{"formula": "alpha-Al2O3", "sg": "R-3c, #167", "case": "germanium incorporated on the aluminum sublattice neighboring an aluminum vacancy defect (GeAl–VAl), charge 0, spin 1, about C1 symmetry, nucleus: O with 3 Al at 1.77 to 1.85 Å, 3.11 Å from the atom with the most spin", "xc": "PBEsol on HSE06 geometries", "remark": "the ground state is unsure", "isotropic part of the ¹⁷O hyperfine tensor [MHz]": -8.85, "¹⁷O axial hyperfine parameter b with A∥ = a + 2b [MHz]": -13.4, "eQV_zz/h at the ¹⁷O nucleus [MHz]": -0.41, "Voronoi atomic spin population ρ [electrons]": 0.176}
{"formula": "zircon (ZrSiO4)", "case": "silicon vacancy defect (VSi), charge -1, spin 1/2, about C1 symmetry, nucleus: O with 1 Si at 1.63 Å and 2 Zr at 2.17 to 2.23 Å, 2.67 Å from the atom with the most spin", "xc": "HSE", "remark": "the state is in doubt", "isotropic part of the ¹⁷O hyperfine tensor [MHz]": -6.67, "¹⁷O axial hyperfine parameter b with A∥ = a + 2b [MHz]": -3.24, "eQV_zz/h at the ¹⁷O nucleus [MHz]": -2.58, "electric field gradient asymmetry parameter": 0.89, "Voronoi atomic spin population ρ [electrons]": 0.017, "s-orbital spin population in the atom's PAW sphere [electrons]": 0.001}
{"formula": "beta-Ga2O3", "sg": "C2/m, #12", "case": "sodium incorporated on the gallium sublattice (NaGa), charge -1, spin 1/2, on the Ga site with 6 O at a mean 2.00 Å, about C1 symmetry, nucleus: O with 2 Ga at 1.77 to 1.78 Å and 1 Na at 2.11 Å, 3.18 Å from the atom with the most spin", "xc": "PBEsol on HSE06 geometries", "isotropic part of the ¹⁷O hyperfine tensor [MHz]": -5.43, "¹⁷O axial hyperfine parameter b with A∥ = a + 2b [MHz]": -15.4, "Voronoi atomic spin population ρ [electrons]": 0.102}
{"formula": "quartz (SiO2)", "sg": "P3_221, #154", "case": "boron incorporated on the silicon sublattice neighboring phosphorus incorporated on the silicon sublattice (BSi–PSi), charge +1, spin 1/2, about C1 symmetry, nucleus: O with 1 B at 1.46 Å and 1 Si at 1.67 Å, 2.17 Å from the atom with the most spin", "xc": "HSE", "isotropic part of the ¹⁷O hyperfine tensor [MHz]": -54.2, "¹⁷O axial hyperfine parameter b with A∥ = a + 2b [MHz]": -71.5, "eQV_zz/h at the ¹⁷O nucleus [MHz]": 7.66, "electric field gradient asymmetry parameter": 0.59, "Voronoi atomic spin population ρ [electrons]": 0.434, "s-orbital spin population in the atom's PAW sphere [electrons]": 0.010}